First-principles data

We ran r2SCAN meta-GGA on hexagonal Ru (ruthenium) in P63/mmc, No. 194 (in tension along [0001], other stresses relaxed) (remark: past the first instability in r2SCAN) and found that its lateral strain ε_lat normal to the plane containing the load axis and [2-1-10] at 22.5% longitudinal tensile strain is -3.7 %.
We ran r2SCAN meta-GGA on hexagonal GaN (gallium nitride) in P63mc, No. 186 (wurtzite structure, in tension along [2-1-10], other stresses relaxed) and found that its lateral strain ε_lat normal to the plane containing the load axis and [0001] at 15% longitudinal tensile strain is -5.3 %, its lateral strain ε_lat normal to the plane containing the load axis and [0001] at 17.5% longitudinal tensile strain is -6.2 %, its lateral strain ε_lat normal to the plane containing the load axis and [0001] at 20% longitudinal tensile strain is -7.2 %, its lateral strain ε_lat normal to the plane containing the load axis and [0001] at 22.5% longitudinal tensile strain is -8.3 %, its lateral strain ε_lat normal to the plane containing the load axis and [0001] at 25% longitudinal tensile strain is -9.8 % and its lateral strain ε_lat normal to the plane containing the load axis and [0001] at 26.4% longitudinal tensile strain is -10.9 %.
When hexagonal Co (cobalt) in P63/mmc, No. 194 (in compression along [10-10], other stresses relaxed) is calculated with DFT (PBEsol), the transverse strain ε_⊥ orthogonal to [-12-10] and the load under an applied compressive strain of 0.8% is 0.1 %, the transverse strain ε_⊥ orthogonal to [-12-10] and the load under an applied compressive strain of 2% is 0.3 %, the transverse strain ε_⊥ orthogonal to [-12-10] and the load under an applied compressive strain of 4% is 0.5 %, the transverse strain ε_⊥ orthogonal to [-12-10] and the load under an applied compressive strain of 6% is 0.6 %, the transverse strain ε_⊥ orthogonal to [-12-10] and the load under an applied compressive strain of 8% is 0.4 % and the transverse strain ε_⊥ orthogonal to [-12-10] and the load under an applied compressive strain of 8.4% is 0.2 %.
When cubic NiAl (nickel monoaluminide) in Pm-3m, No. 221 (in tension along [110], other stresses relaxed) is calculated with r2SCAN meta-GGA (remark: past the first instability in r2SCAN), the lateral strain ε_lat normal to the plane containing the load axis and [001] at 10% longitudinal tensile strain is 0.9 %, the lateral strain ε_lat normal to the plane containing the load axis and [001] at 12.5% longitudinal tensile strain is 0.9 %, the lateral strain ε_lat normal to the plane containing the load axis and [001] at 15% longitudinal tensile strain is 1.0 %, the lateral strain ε_lat normal to the plane containing the load axis and [001] at 17.5% longitudinal tensile strain is 0.9 %, the lateral strain ε_lat normal to the plane containing the load axis and [001] at 20% longitudinal tensile strain is 0.8 % and the lateral strain ε_lat normal to the plane containing the load axis and [001] at 22.5% longitudinal tensile strain is 0.7 %.
We ran r2SCAN meta-GGA on trigonal Al3Pd2 in P-3m1, No. 164 (D513 structure, in tension along [0001], other stresses relaxed) and found that its [2-1-10] lateral strain at a longitudinal tensile strain of 1% is -0.2 %, its [2-1-10] lateral strain at a longitudinal tensile strain of 2.5% is -0.6 %, its [2-1-10] lateral strain at a longitudinal tensile strain of 5% is -1.3 %, its [2-1-10] lateral strain at a longitudinal tensile strain of 7.5% is -1.9 %, its [2-1-10] lateral strain at a longitudinal tensile strain of 10% is -2.6 % and its [2-1-10] lateral strain at a longitudinal tensile strain of 12.5% is -3.3 %.
When an ordered alloy with Ga substituting for 1 of 6 Al atoms in AlN (aluminum nitride) in P63mc, No. 186 (wurtzite structure, neutral Al5GaN6 cell of symmetry P31m, in tension along [0001], other stresses relaxed) is calculated with r2SCAN meta-GGA, the [2-1-10] lateral strain at a longitudinal tensile strain of 1% is -0.2 %, the [2-1-10] lateral strain at a longitudinal tensile strain of 2.5% is -0.4 %, the [2-1-10] lateral strain at a longitudinal tensile strain of 5% is -0.8 %, the [2-1-10] lateral strain at a longitudinal tensile strain of 7.5% is -1.0 %, the [2-1-10] lateral strain at a longitudinal tensile strain of 10% is -1.2 % and the [2-1-10] lateral strain at a longitudinal tensile strain of 12.5% is -1.3 %.
We ran r2SCAN meta-GGA on Cu in Fm-3m (under a constant hydrostatic pressure of 4 GPa, in tension along [100], other stresses relaxed, stress and strain counted from the hydrostatic state) (remark: past the first instability in r2SCAN) and found that its [010] lateral strain at a longitudinal tensile strain of 40% is -6.8 %, its [010] lateral strain at a longitudinal tensile strain of 42.5% is -6.9 % and its [010] lateral strain at a longitudinal tensile strain of 45% is -7.0 %.
When cubic Si (silicon) in Fd-3m, No. 227 (in compression along [111], other stresses relaxed) is calculated with r2SCAN meta-GGA, the lateral strain in the [1-10] direction at 12% axial compression is 2.5 %, the lateral strain in the [1-10] direction at 14% axial compression is 2.9 %, the lateral strain in the [1-10] direction at 16% axial compression is 3.4 %, the lateral strain in the [1-10] direction at 18% axial compression is 3.8 %, the lateral strain in the [1-10] direction at 19.4% axial compression is 4.2 % and the lateral strain in the [1-10] direction at 20% axial compression is 4.4 %.
When tetragonal MoSi2 (molybdenum disilicide) in I4/mmm, No. 139 (C11b structure, in compression along [001], other stresses relaxed) is calculated with r2SCAN meta-GGA (remark: past the first instability in r2SCAN), the transverse strain ε_⊥ orthogonal to [100] and the load under an applied compressive strain of 30% is 11.3 %.
We ran r2SCAN meta-GGA on cubic TaN (tantalum nitride) in Fm-3m, No. 225 (in tension along [111], other stresses relaxed) (remark: in r2SCAN the structure is unstable, or nearly so, even before it's strained) and found that its [1-10] lateral strain at a longitudinal tensile strain of 30% is -7.8 %, its [1-10] lateral strain at a longitudinal tensile strain of 32.5% is -8.0 %, its [1-10] lateral strain at a longitudinal tensile strain of 35% is -8.2 %, its [1-10] lateral strain at a longitudinal tensile strain of 37.5% is -8.2 %, its [1-10] lateral strain at a longitudinal tensile strain of 40% is -8.3 % and its [1-10] lateral strain at a longitudinal tensile strain of 42.5% is -8.4 %.
When cubic W (tungsten) in Im-3m, No. 229 (under a constant hydrostatic pressure of 8 GPa, in tension along [100], other stresses relaxed, stress and strain counted from the hydrostatic state) is calculated with r2SCAN meta-GGA, the [010] lateral strain at a longitudinal tensile strain of 15% is -4.5 % and the [010] lateral strain at a longitudinal tensile strain of 17.5% is -5.4 %.
We ran r2SCAN meta-GGA on cubic C (carbon) in Fd-3m, No. 227 (in tension along [111], other stresses relaxed) and found that its lateral strain ε_lat normal to the plane containing the load axis and [1-10] at 13.8% longitudinal tensile strain is -0.5 % and its lateral strain ε_lat normal to the plane containing the load axis and [1-10] at 15% longitudinal tensile strain is -0.7 %.
We ran r2SCAN meta-GGA on cubic RuAl (ruthenium aluminide) in Pm-3m, No. 221 (in compression along [111], other stresses relaxed) (remark: past the first instability in r2SCAN) and found that its transverse strain ε_⊥ orthogonal to [1-10] and the load under an applied compressive strain of 24% is 7.5 %, its transverse strain ε_⊥ orthogonal to [1-10] and the load under an applied compressive strain of 26% is 8.3 %, its transverse strain ε_⊥ orthogonal to [1-10] and the load under an applied compressive strain of 28% is 9.1 % and its transverse strain ε_⊥ orthogonal to [1-10] and the load under an applied compressive strain of 30% is 9.9 %.
When hexagonal Si3N4 (silicon nitride) in P63/m, No. 176 (β-Si3N4-type structure, in tension along [2-1-10], other stresses relaxed) is calculated with r2SCAN meta-GGA, the [0001] lateral strain at a longitudinal tensile strain of 15% is -0.9 %, the [0001] lateral strain at a longitudinal tensile strain of 17.5% is -0.9 %, the [0001] lateral strain at a longitudinal tensile strain of 20% is -0.9 %, the [0001] lateral strain at a longitudinal tensile strain of 21.6% is -1.0 %, the [0001] lateral strain at a longitudinal tensile strain of 22.5% is -1.0 % and the [0001] lateral strain at a longitudinal tensile strain of 23.1% is -0.7 %.
We ran r2SCAN meta-GGA on GaAs in F-43m (in tension along [211], other stresses relaxed) and found that its [01-1] lateral strain at a longitudinal tensile strain of 15% is -2.4 %, its [01-1] lateral strain at a longitudinal tensile strain of 17.5% is -2.5 %, its [01-1] lateral strain at a longitudinal tensile strain of 20% is -2.6 % and its [01-1] lateral strain at a longitudinal tensile strain of 22.5% is -2.3 %.
When cubic Rh (rhodium) in Fm-3m, No. 225 (in tension along [111], other stresses relaxed) is calculated with r2SCAN meta-GGA (remark: run without spin, though a magnetic state lies lower at the highest stress), the lateral strain ε_lat normal to the plane containing the load axis and [1-10] at 1% longitudinal tensile strain is -0.2 %, the lateral strain ε_lat normal to the plane containing the load axis and [1-10] at 2.5% longitudinal tensile strain is -0.5 %, the lateral strain ε_lat normal to the plane containing the load axis and [1-10] at 5% longitudinal tensile strain is -0.9 % and the lateral strain ε_lat normal to the plane containing the load axis and [1-10] at 7.5% longitudinal tensile strain is -1.3 %.
We ran r2SCAN meta-GGA on cubic Al (aluminum) in Fm-3m, No. 225 (under a constant hydrostatic tension of 2 GPa, in tension along [100], other stresses relaxed, stress and strain counted from the hydrostatic state) (remark: past the first instability in r2SCAN) and found that its lateral strain ε_lat normal to the plane containing the load axis and [010] at 20% longitudinal tensile strain is -3.5 %, its lateral strain ε_lat normal to the plane containing the load axis and [010] at 22.5% longitudinal tensile strain is -3.6 %, its lateral strain ε_lat normal to the plane containing the load axis and [010] at 25% longitudinal tensile strain is -3.7 %, its lateral strain ε_lat normal to the plane containing the load axis and [010] at 27.5% longitudinal tensile strain is -3.8 %, its lateral strain ε_lat normal to the plane containing the load axis and [010] at 30% longitudinal tensile strain is -4.0 % and its lateral strain ε_lat normal to the plane containing the load axis and [010] at 32.5% longitudinal tensile strain is -4.1 %.
We ran r2SCAN meta-GGA on an ordered alloy with Sc substituting for 1 of 8 In atoms in InP (indium phosphide) in F-43m, No. 216 (neutral In7ScP8 cell of symmetry F-43m, in tension along [111], other stresses relaxed) and found that its [1-10] lateral strain at a longitudinal tensile strain of 15% is -2.6 %, its [1-10] lateral strain at a longitudinal tensile strain of 16.8% is -2.7 %, its [1-10] lateral strain at a longitudinal tensile strain of 17.5% is -2.7 %, its [1-10] lateral strain at a longitudinal tensile strain of 18.8% is -2.6 % and its [1-10] lateral strain at a longitudinal tensile strain of 20% is -2.5 %.
We ran r2SCAN meta-GGA on SiO2 in P3121 (α-quartz structure, in tension along [0001], other stresses relaxed) (remark: past the peak, where the crystal may have given way; past the first instability in r2SCAN) and found that its lateral strain ε_lat normal to the plane containing the load axis and [2-1-10] at 48.8% longitudinal tensile strain is -11.1 %.
We ran r2SCAN meta-GGA on tetragonal WSi2 (tungsten disilicide) in I4/mmm, No. 139 (C11b structure, under a constant hydrostatic tension of 2 GPa, in tension along [100], other stresses relaxed, stress and strain counted from the hydrostatic state) (remark: past the first instability in r2SCAN) and found that its [010] lateral strain at a longitudinal tensile strain of 15% is -3.4 %, its [010] lateral strain at a longitudinal tensile strain of 15.6% is -3.7 %, its [010] lateral strain at a longitudinal tensile strain of 16.2% is -4.0 %, its [010] lateral strain at a longitudinal tensile strain of 16.9% is -4.5 % and its [010] lateral strain at a longitudinal tensile strain of 17.5% is -5.1 %.
We ran r2SCAN meta-GGA on rhombohedral Al2O3 (alumina) in R-3c, No. 167 (corundum-type structure, in tension along [2-1-10], other stresses relaxed) and found that its [01-10] lateral strain at a longitudinal tensile strain of 1% is -0.3 %, its [01-10] lateral strain at a longitudinal tensile strain of 2.5% is -0.7 %, its [01-10] lateral strain at a longitudinal tensile strain of 5% is -1.2 %, its [01-10] lateral strain at a longitudinal tensile strain of 7.5% is -1.7 %, its [01-10] lateral strain at a longitudinal tensile strain of 10% is -2.1 % and its [01-10] lateral strain at a longitudinal tensile strain of 12.5% is -2.5 %.
We ran r2SCAN meta-GGA on monoclinic HfO2 (hafnium oxide) in P21/c, No. 14 (baddeleyite structure, axes a < b < c, β = 100°, in tension along [001], other stresses relaxed) and found that its lateral strain ε_lat normal to the plane containing the load axis and [010] at 7.8% longitudinal tensile strain is -0.5 %.
We ran r2SCAN meta-GGA on TiN in Fm-3m (in tension along [221], other stresses relaxed) (remark: past the first instability in r2SCAN) and found that its lateral strain ε_lat normal to the plane containing the load axis and [1-10] at 15% longitudinal tensile strain is -2.8 %, its lateral strain ε_lat normal to the plane containing the load axis and [1-10] at 17.5% longitudinal tensile strain is -3.2 %, its lateral strain ε_lat normal to the plane containing the load axis and [1-10] at 20% longitudinal tensile strain is -3.7 %, its lateral strain ε_lat normal to the plane containing the load axis and [1-10] at 22.5% longitudinal tensile strain is -4.2 %, its lateral strain ε_lat normal to the plane containing the load axis and [1-10] at 25% longitudinal tensile strain is -4.7 % and its lateral strain ε_lat normal to the plane containing the load axis and [1-10] at 27.5% longitudinal tensile strain is -5.1 %.
When TiSi2 in Fddd (C54 structure, axes b < a < c, in compression along [001], other stresses relaxed) is calculated with r2SCAN meta-GGA, the lateral strain in the [100] direction at 12% axial compression is 1.5 % and the lateral strain in the [100] direction at 14% axial compression is 1.9 %.